Simulation summary

| Crystal | Symmetry | Case | Method | Remark | Result |
|---|---|---|---|---|---|
| orthorhombic ordered Ag2ZnIn0.5Ga0.5 | Cmmm | +0.75% axial strain in the [001] direction | hybrid DFT (HSE06) | without LO-TO splitting | maximum zone-center phonon frequency (no LO-TO splitting) 163 cm⁻¹ |
| HgInGaTe4 | I-4 | - | hybrid DFT (HSE06) | - | mean atomic volume 34.1 Å³ per atom |
| tetragonal Ti4Cr | I4/m | +1.5% (001) biaxial strain | DFT (r2SCAN) | - | frequency of the lowest Γ-point optical mode (negative values denote imaginary frequencies) 70.30 cm⁻¹ |
| tetragonal YFe2GeSi | I4mm | +1.5% (001) biaxial strain | mBEEF | doubtful: it relaxed to a cell whose proportions differ from the given one's by over 8% | net magnetization 1.00 μ_B/atom |
| BaAg2Br8 | I422 | -1% uniaxial strain along [110] | DFT (r2SCAN) | doubtful: it relaxed to a cell whose proportions differ from the given one's by over 8% | ΔE vs. the undeformed cell 0.236 meV per atom; axial stress under uniaxial loading (tensile positive) -0.232 GPa |
| monoclinic AlGa2P2Sb | Cm | (100) biaxial strain, ε_∥ = +2%, ε_⊥ = 0 | TPSSh | - | calculated bandgap energy 1.38 eV |
| delta-Sb2Te | - | +2% (0001) biaxial strain | BEEF-vdW | - | frequency of the lowest Γ-point optical mode (negative values denote imaginary frequencies) 20.85 cm⁻¹ |
| L12 Pt3Ga | Pm-3m | - | HISS | without LO-TO splitting | maximum zone-center phonon frequency (no LO-TO splitting) 208 cm⁻¹ |
| orthorhombic LaYMo2N6 | Amm2 | -2.25% (010) biaxial strain | DFT (r2SCAN) | - | a-axis length 6.023 Å; length of lattice vector b 3.550 Å; unit-cell edge length c 13.10 Å; calculated density 5.973 g/cc; nearest-neighbor distance averaged over all atoms 1.955 Å; shortest bond length from Y to its first coordination sphere 2.408 Å |
| In7N2P4As | R3m | -2.25% uniaxial strain along [11-20] | GFN1-xTB (tight binding) | - | mean atomic volume 23.9 Å³ per atom |
| Sr2CaPbTe4 | P2/m | +0.5% uniaxial strain along [001] | BEEF-vdW | - | calculated bandgap energy 2.16 eV |
| rhombohedral thallium niobate (TlNbO3) | R3m | - | DFT (r2SCAN) | - | frequency of the lowest Γ-point optical mode (negative values denote imaginary frequencies) 105.9 cm⁻¹ |